ordered Ge1.5Si1.5N4 (R3), -0.75% uniaxial deformation along [0001] by DFT-PBEsol => mean transverse strain 0.153 %